Calculated properties

Crystal  Space group  Case  Functional  Remark  Isotropic ²⁹Si hyperfine parameter A_iso [MHz]  ²⁹Si anisotropic hyperfine parameter b (with A∥ = a + 2b) [MHz]
4H-SiC  P63mc  Cl on C's site next to Ga on Si's site, 4H polytype, charge +1, spin 1/2, on the hexagonal site of C and the hexagonal site of Si, about Cs symmetry, nucleus: Si with 4 C at 1.87 to 1.90 Å, 3.15 Å from the atom with the most spin, mean of 2 alike  PBEsol on HSE06 geometries  the isotropic part lacks core polarization  -27.0  -1.41
diamond cubic Si  Fd3̄m  (Oᵢ + Te_Si) complex, charge +1, spin 1/2, about Cs symmetry, nucleus: Si with 4 Si at 2.35 to 2.36 Å, 3.63 Å from the atom with the most spin, mean of 2 alike  PBEsol on HSE06 geometries  probably depends on the cell's size; rough, as it's sensitive to the k-mesh; the isotropic part lacks core polarization  -12.5  -0.44